First-principles data

crystal  space group  case  method  remark  result
Ca$_{2}$Zn$_{2}$In  P4/mbm, no. 127  neutral interstitial O, 30-atom host supercell  GGA-PBEsol  -  average DOS within approximately ±0.4 eV of the Fermi level 0.543 states/eV per atom
Na$_{2}$LiPSe$_{4}$  I-4, no. 82  -  HISS  -  calculated band-gap energy 2.80 eV
Hf$_{2}$CSb  P6$_{3}$/mmc, no. 194  -  PET-OMat-S (machine-learned potential)  -  bulk modulus B 145 GPa
BaLa3Ag4  P4/mmm  neutral Ag vacancy, 32-atom cell  GGA-PBEsol  -  average DOS within approximately ±0.4 eV of the Fermi level 1.054 states/eV per atom
CaIr$_{2}$Zn$_{4}$ (101)  I4/mmm, no. 139  t$_{film}$ = 8.2 Å  HSEsol  doubtful: it includes the strain energy of another functional's geometry  E$_{surf}$ 1.61 J m⁻²
ScAuIn  P-62m  -  GGA-PBEsol  -  average DOS within approximately ±0.4 eV of the Fermi level 0.417 states/eV per atom
Ir2InO6  P-31m  neutral In interstitial, 27-atom cell, from the pure elements  r²SCAN  -  E$_{f}$ -1.06 eV
GeSeTe  C2/m  sheet, 1 layer  HSE06+D3(BJ)  doubtful: it includes the strain energy of another functional's geometry  E$_{f}$ 0.05 eV atom⁻¹
rock-salt SnSe  Fm-3m, no. 225  Co dopant on a Sn site, 12.5% Co doping  GGA-PBEsol  doubtful: the moment doesn't fit the electron count, so bands are partly filled on this k-mesh  M$_{tot}$ per cell 2.775 μ_B; largest on-site spin moment 1.944 μ_B
ZrPd$_{5}$Zn$_{4}$  P4/mmm, no. 123  In dopant on a Zn site (site 2 of 2), 1-in-16 replacement  r²SCAN  -  energy of substitution 0.36 eV
Ag$_{2}$Al$_{2}$TeSe$_{3}$  C2, no. 5  -  HSE  -  mixing enthalpy with respect to I-42d AgAlTe$_{2}$ and I-42d AgAlSe$_{2}$ 9.884 meV/atom
InGa$_{2}$As$_{2}$Sb  I-4m2, no. 119  Be dopant on a Ga site, 1-in-10 replacement  GGA-PBEsol  doubtful  energy of substitution 0.61 eV
SrPtAuAl$_{5}$ (100)  Imm2, no. 44  t$_{film}$ = 10.3 Å  vdW-DF2  -  average DOS within approximately ±0.2 eV of the Fermi level 0.421 states/eV per atom
TiBi  P4/nmm, no. 129  -  HSE06+D3(BJ)  -  average DOS within approximately ±0.2 eV of the Fermi level 0.492 states/eV per atom; Fermi velocity averaged over the Fermi surface 6.501 10⁵ m/s
SrBi$_{2}$ZrO$_{6}$  R3, no. 146  Ge dopant on a Bi site (site 2 of 2), 1-in-8 replacement  HISS  -  calculated max. energy gap near E$_{F}$ 2.745 eV; calculated occupied-unoccupied gap 2.745 eV; M$_{tot}$ per cell 1 μ_B; largest on-site spin moment 0.142 μ_B
AgSbH$_{4}$F$_{2}$  I4/mmm, no. 139  -  LDA  -  average DOS within approximately ±0.4 eV of the Fermi level 0.088 states/eV per atom
ScPd$_{8}$  C2/m, no. 12  -  GGA-PBEsol  -  average DOS within approximately ±0.4 eV of the Fermi level 1.004 states/eV per atom
B$_{3}$AlNAsP$_{2}$  Pm, no. 6  -  GGA-PBEsol  -  G$_{VRH}$ 115.3 GPa; aggregate Young's modulus Y (VRH) 276.5 GPa; ω$_{max}$(Γ) of the simulation cell 782.9 cm-1; mixing enthalpy with respect to Amm2 B$_{3}$AlNP$_{3}$ and Amm2 B$_{3}$AlNAs$_{3}$ 22.45 meV/atom; VRH Poisson's ratio 0.199; aggregate compressional wave velocity V$_{P}$ 9.238 km/s
Ag4Sn  I4/m  -  HISS  -  average DOS within approximately ±0.4 eV of the Fermi level 0.223 states/eV per atom
PdNiIn$_{3}$ (10-10)  P-3m1, no. 164  t$_{film}$ = 7.7 Å  HSEsol  doubtful: it includes the strain energy of another functional's geometry  E$_{surf}$ 1.39 J m⁻²
TeP$_{2}$O$_{6}$F$_{2}$  P-3, no. 147  two-dimensional crystal, thickness of 2 layers  r²SCAN+rVV10  -  electron affinity 3.08 eV
Hf$_{3}$Zr$_{3}$ZnBi$_{2}$  P31m, no. 157  -  OFR2  -  average DOS within approximately ±0.4 eV of the Fermi level 0.618 states/eV per atom
HfZr2Ti5N4  Pmm2  Sn substituting for Ti (site 4 of 4), 1 in 15  r²SCAN+SOC  -  average DOS within approximately ±0.4 eV of the Fermi level 0.497 states/eV per atom
Cr$_{2}$As  P4/nmm, no. 129  -  MS0  doubtful  magnetization M 0.19 μ_B/atom
MgPtPd4  Cmmm  (100) surface, 3.9 Å film  HSE  doubtful: it includes the strain energy of another functional's geometry  E$_{surf}$ 1.55 J m⁻²
Co5Ni2  C2/m  (001) surface, 16.2 Å film  r²SCAN  -  average nearest-neighbor distance ⟨d$_{NN}$⟩ 2.408 angstrom; separation of the film's two opposite outermost atomic planes 15.24 angstrom; shortest interatomic distance 2.304 angstrom
Ag$_{3}$Cu$_{2}$  R-3m, no. 166  -  BEEF-vdW  -  average DOS within approximately ±0.4 eV of the Fermi level 0.284 states/eV per atom
InGa4P5  R3m  -  r²SCAN  -  unit-cell edge length a 3.915 angstrom; c 48.12 angstrom
Ti$_{4}$AuAsN$_{2}$ (11-20)  P-6m2, no. 187  t$_{film}$ = 7.7 Å  rev-vdW-DF2  -  average DOS within approximately ±0.2 eV of the Fermi level 0.572 states/eV per atom
Pt$_{2}$CuAl  Pmmm, no. 47  Zn dopant on a Cu site, 1-in-8 replacement  r²SCAN  doubtful  energy of substitution -0.59 eV
CoPt$_{3}$Cu$_{2}$  Pmm2, no. 25  neutral Co-on-Pt antisite (next to 4 Co, 1 Cu and 7 Pt), 36-atom host supercell  r²SCAN+rVV10  -  average DOS within approximately ±0.4 eV of the Fermi level 0.770 states/eV per atom; spin polarization near the Fermi level -29.80 %; M$_{tot}$ per cell 17.46 μ_B; largest on-site spin moment 2.198 μ_B
ordered Ta$_{0.5}$Nb$_{0.5}$N  P-3m1, no. 164  -  LDA (VWN)  -  average DOS within approximately ±0.4 eV of the Fermi level 0.288 states/eV per atom